Relaxed structures from a DFT study of HCl adsorbed on Si-terminated tetragonal WSi2(112) precovered with 7.2 O per nm²

They can include metastable forms and reference structures, such as a clean host or a free molecule. Learned potentials proposed many of the starting structures, and made any amorphous part.

A slab (ClHO9Si60W24), relaxed in rev-vdW-DF2 with the first 48 atoms held:
95
Lattice="12.8777 0 0 -3.2607 9.6582 0 0 0 25" pbc="T T F"
Si 3.079 3.092 6
Si 9.518 3.092 6
Si -0.154 6.311 6
Si 6.285 6.311 6
Si 3.051 9.531 6
Si 9.49 9.531 6
Si 5.51 2.3 6.67
Si 11.949 2.3 6.67
Si 2.276 5.519 6.67
Si 8.715 5.519 6.67
Si -0.957 8.739 6.67
Si 5.482 8.739 6.67
W 1.479 1.485 7.322
W 7.918 1.485 7.322
W 4.685 4.705 7.322
W 11.124 4.705 7.322
W 1.451 7.924 7.322
W 7.89 7.924 7.322
Si 3.887 0.671 7.973
Si 10.326 0.671 7.973
Si 0.654 3.89 7.973
Si 7.093 3.89 7.973
Si 3.86 7.109 7.973
Si 10.299 7.109 7.973
Si 3.085 3.098 8.643
Si 9.524 3.098 8.643
Si -0.148 6.317 8.643
Si 6.29 6.317 8.643
Si 3.057 9.537 8.643
Si 9.496 9.537 8.643
W 5.493 2.283 9.294
W 11.932 2.283 9.294
W 2.26 5.503 9.294
W 8.699 5.503 9.294
W -0.973 8.722 9.294
W 5.465 8.722 9.294
Si 1.462 1.468 9.946
Si 7.901 1.468 9.946
Si 4.668 4.688 9.946
Si 11.107 4.688 9.946
Si 1.435 7.907 9.946
Si 7.874 7.907 9.946
Si 3.893 0.676 10.616
Si 10.332 0.676 10.616
Si 0.66 3.896 10.616
Si 7.099 3.896 10.616
Si 3.866 7.115 10.616
Si 10.304 7.115 10.616
W -0.154 6.294 11.234
W 3.102 3.09 11.293
W 9.519 3.104 11.3
W 6.278 6.321 11.303
W 3.051 9.537 11.3
W 9.483 9.543 11.297
Si 11.921 2.272 11.908
Si 2.268 5.456 11.879
Si 5.5 2.325 11.992
Si 8.661 5.51 12.005
Si -0.931 8.672 12.033
Si 5.427 8.698 11.96
Si 1.425 7.913 12.516
Si 1.483 1.438 12.579
Si 7.958 1.506 12.576
Si 11.197 4.793 12.648
Si 7.9 7.936 12.634
Si 4.726 4.755 12.656
W 10.286 7.121 13.075
W 3.974 0.687 13.196
W 10.292 0.661 13.192
W 0.699 3.808 13.158
W 3.765 7.094 13.166
W 7.09 3.896 13.265
Si 9.628 2.989 13.852
Si 2.78 2.885 14.027
Si -3.094 9.374 13.955
Si 2.812 9.217 14.102
Si 1.721 5.866 14.308
Si 6.603 6.142 14.304
Si 11.971 2.428 14.414
Si 5.39 8.937 14.515
Si 5.103 2.34 14.661
O 11.893 0.715 14.785
O 8.92 4.168 14.82
O 5.356 7.216 14.823
Si -0.913 9.173 14.801
O 6.543 2.923 15.047
Si 9.335 5.861 15
Si -1.162 6.824 15.16
O 4.036 9.651 15.22
O 3.88 3.328 15.277
O 0.415 6.28 15.31
O 7.811 6.409 15.445
O 10.582 6.018 16.142
H 2.78 2.637 16.837
Cl 1.864 1.866 17.36

A slab (ClHO9Si60W24), relaxed in rev-vdW-DF2 with the first 48 atoms held:
95
Lattice="12.8777 0 0 -3.2607 9.6582 0 0 0 25" pbc="T T F"
Si 3.079 3.092 6
Si 9.518 3.092 6
Si -0.154 6.311 6
Si 6.285 6.311 6
Si 3.051 9.531 6
Si 9.49 9.531 6
Si 5.51 2.3 6.67
Si 11.949 2.3 6.67
Si 2.276 5.519 6.67
Si 8.715 5.519 6.67
Si -0.957 8.739 6.67
Si 5.482 8.739 6.67
W 1.479 1.485 7.322
W 7.918 1.485 7.322
W 4.685 4.705 7.322
W 11.124 4.705 7.322
W 1.451 7.924 7.322
W 7.89 7.924 7.322
Si 3.887 0.671 7.973
Si 10.326 0.671 7.973
Si 0.654 3.89 7.973
Si 7.093 3.89 7.973
Si 3.86 7.109 7.973
Si 10.299 7.109 7.973
Si 3.085 3.098 8.643
Si 9.524 3.098 8.643
Si -0.148 6.317 8.643
Si 6.29 6.317 8.643
Si 3.057 9.537 8.643
Si 9.496 9.537 8.643
W 5.493 2.283 9.294
W 11.932 2.283 9.294
W 2.26 5.503 9.294
W 8.699 5.503 9.294
W -0.973 8.722 9.294
W 5.465 8.722 9.294
Si 1.462 1.468 9.946
Si 7.901 1.468 9.946
Si 4.668 4.688 9.946
Si 11.107 4.688 9.946
Si 1.435 7.907 9.946
Si 7.874 7.907 9.946
Si 3.893 0.676 10.616
Si 10.332 0.676 10.616
Si 0.66 3.896 10.616
Si 7.099 3.896 10.616
Si 3.866 7.115 10.616
Si 10.304 7.115 10.616
W 6.291 6.297 11.236
W 3.085 3.082 11.311
W 9.514 3.107 11.308
W -0.144 6.318 11.282
W 3.054 9.534 11.297
W 9.493 9.537 11.368
Si 5.483 8.714 11.835
Si 5.508 2.284 11.927
Si 8.691 5.491 11.901
Si 11.898 2.301 11.957
Si 2.246 5.492 11.98
Si -0.993 8.69 11.967
Si 7.921 1.46 12.593
Si 4.747 4.721 12.556
Si 11.162 4.775 12.618
Si 1.488 7.859 12.611
Si 7.907 7.923 12.592
Si 1.516 1.501 12.666
W 3.921 0.6 13.154
W 10.272 0.653 13.161
W 0.636 3.879 13.214
W 7.147 3.897 13.237
W 3.967 7.096 13.162
W 10.252 7.102 13.215
Si 3.063 9.296 13.821
Si 3.331 2.87 13.902
Si 9.337 2.849 14.044
Si 5.683 8.516 14.24
Si 9.622 9.311 14.211
Si 8.354 5.862 14.4
Si 5.565 2.537 14.537
Si 0.303 5.955 14.507
Si 11.926 2.55 14.569
Si -0.773 8.806 14.554
Si 5.709 5.637 14.728
O 5.557 0.793 14.822
O 11.775 0.826 14.814
O 2.39 3.987 14.754
O -0.895 7.108 14.877
Si 3.028 5.623 14.978
O 10.537 3.252 15.203
O 7.068 6.445 15.394
O -2.029 9.542 15.364
O 1.565 6.239 15.578
O 4.448 5.353 15.866
H 7.673 3.193 16.273
Cl 7.45 2.579 17.406

A slab (ClHO9Si60W24), relaxed in rev-vdW-DF2 with the first 48 atoms held:
95
Lattice="12.8777 0 0 -3.2607 9.6582 0 0 0 25" pbc="T T F"
Si 3.079 3.092 6
Si 9.518 3.092 6
Si -0.154 6.311 6
Si 6.285 6.311 6
Si 3.051 9.531 6
Si 9.49 9.531 6
Si 5.51 2.3 6.67
Si 11.949 2.3 6.67
Si 2.276 5.519 6.67
Si 8.715 5.519 6.67
Si -0.957 8.739 6.67
Si 5.482 8.739 6.67
W 1.479 1.485 7.322
W 7.918 1.485 7.322
W 4.685 4.705 7.322
W 11.124 4.705 7.322
W 1.451 7.924 7.322
W 7.89 7.924 7.322
Si 3.887 0.671 7.973
Si 10.326 0.671 7.973
Si 0.654 3.89 7.973
Si 7.093 3.89 7.973
Si 3.86 7.109 7.973
Si 10.299 7.109 7.973
Si 3.085 3.098 8.643
Si 9.524 3.098 8.643
Si -0.148 6.317 8.643
Si 6.29 6.317 8.643
Si 3.057 9.537 8.643
Si 9.496 9.537 8.643
W 5.493 2.283 9.294
W 11.932 2.283 9.294
W 2.26 5.503 9.294
W 8.699 5.503 9.294
W -0.973 8.722 9.294
W 5.465 8.722 9.294
Si 1.462 1.468 9.946
Si 7.901 1.468 9.946
Si 4.668 4.688 9.946
Si 11.107 4.688 9.946
Si 1.435 7.907 9.946
Si 7.874 7.907 9.946
Si 3.893 0.676 10.616
Si 10.332 0.676 10.616
Si 0.66 3.896 10.616
Si 7.099 3.896 10.616
Si 3.866 7.115 10.616
Si 10.304 7.115 10.616
W -0.146 6.286 11.213
W 3.072 3.093 11.31
W 9.52 3.086 11.296
W 6.287 6.326 11.293
W 3.048 9.54 11.319
W 9.496 9.558 11.36
Si 5.49 2.293 11.917
Si 11.926 2.294 11.944
Si 2.247 5.489 11.858
Si 5.439 8.714 11.933
Si 8.68 5.494 11.965
Si -0.933 8.659 11.968
Si 1.467 7.877 12.522
Si 1.505 1.487 12.571
Si 7.916 1.53 12.633
Si 4.714 4.755 12.609
Si 11.157 4.752 12.557
Si 7.894 7.887 12.695
W 10.321 7.062 13.106
W 10.267 0.636 13.177
W 3.933 0.652 13.212
W 7.047 3.906 13.21
W 3.838 7.105 13.167
W 0.702 3.954 13.289
Si 9.685 2.919 13.882
Si 9.42 9.42 13.857
Si 2.82 2.782 14.113
Si 2.855 9.276 14.073
Si 2.195 5.658 14.275
Si 5.316 2.59 14.438
Si 6.653 6.069 14.431
Si 11.916 2.603 14.536
Si -0.616 8.624 14.548
Si 5.378 8.932 14.519
O 8.727 4.011 14.75
Si -0.942 5.877 14.716
O 5.421 7.202 14.833
O 11.905 0.885 14.865
O -2.319 8.678 14.862
Si 9.34 5.648 14.964
O 3.996 3.384 15.192
O 4.037 9.646 15.263
O -0.11 7.243 15.352
O 7.896 6.302 15.548
O 10.73 5.431 15.886
H 1.03 3.352 16.316
Cl 1.083 2.714 17.457

A slab (O9Si60W24), relaxed in rev-vdW-DF2 with the first 48 atoms held:
93
Lattice="12.8777 0 0 -3.2607 9.6582 0 0 0 25" pbc="T T F"
Si 3.079 3.092 6
Si 9.518 3.092 6
Si -0.154 6.311 6
Si 6.285 6.311 6
Si 3.051 9.531 6
Si 9.49 9.531 6
Si 5.51 2.3 6.67
Si 11.949 2.3 6.67
Si 2.276 5.519 6.67
Si 8.715 5.519 6.67
Si -0.957 8.739 6.67
Si 5.482 8.739 6.67
W 1.479 1.485 7.322
W 7.918 1.485 7.322
W 4.685 4.705 7.322
W 11.124 4.705 7.322
W 1.451 7.924 7.322
W 7.89 7.924 7.322
Si 3.887 0.671 7.973
Si 10.326 0.671 7.973
Si 0.654 3.89 7.973
Si 7.093 3.89 7.973
Si 3.86 7.109 7.973
Si 10.299 7.109 7.973
Si 3.085 3.098 8.643
Si 9.524 3.098 8.643
Si -0.148 6.317 8.643
Si 6.29 6.317 8.643
Si 3.057 9.537 8.643
Si 9.496 9.537 8.643
W 5.493 2.283 9.294
W 11.932 2.283 9.294
W 2.26 5.503 9.294
W 8.699 5.503 9.294
W -0.973 8.722 9.294
W 5.465 8.722 9.294
Si 1.462 1.468 9.946
Si 7.901 1.468 9.946
Si 4.668 4.688 9.946
Si 11.107 4.688 9.946
Si 1.435 7.907 9.946
Si 7.874 7.907 9.946
Si 3.893 0.676 10.616
Si 10.332 0.676 10.616
Si 0.66 3.896 10.616
Si 7.099 3.896 10.616
Si 3.866 7.115 10.616
Si 10.304 7.115 10.616
W 6.291 6.297 11.236
W 3.086 3.081 11.31
W 9.515 3.107 11.305
W -0.143 6.318 11.284
W 3.054 9.535 11.297
W 9.493 9.537 11.369
Si 5.482 8.716 11.834
Si 5.509 2.284 11.928
Si 8.692 5.491 11.9
Si 11.897 2.3 11.957
Si 2.247 5.49 11.979
Si -0.993 8.691 11.968
Si 7.923 1.463 12.588
Si 4.747 4.719 12.556
Si 11.161 4.774 12.617
Si 1.487 7.858 12.611
Si 7.907 7.922 12.593
Si 1.517 1.502 12.666
W 3.922 0.601 13.155
W 10.271 0.654 13.164
W 0.636 3.878 13.213
W 7.15 3.897 13.234
W 3.968 7.096 13.161
W 10.253 7.101 13.215
Si 3.061 9.294 13.818
Si 3.34 2.873 13.899
Si 9.323 2.846 14.064
Si 5.692 8.505 14.235
Si 9.623 9.313 14.209
Si 8.359 5.852 14.403
Si 5.577 2.544 14.542
Si 0.303 5.96 14.495
Si 11.919 2.55 14.564
Si -0.773 8.805 14.552
Si 5.713 5.633 14.728
O 5.57 0.795 14.828
O 11.774 0.825 14.816
O 2.392 3.984 14.755
O -0.898 7.108 14.879
Si 3.027 5.621 14.973
O 10.533 3.246 15.213
O 7.073 6.434 15.398
O -2.029 9.542 15.364
O 1.564 6.239 15.572
O 4.448 5.354 15.866
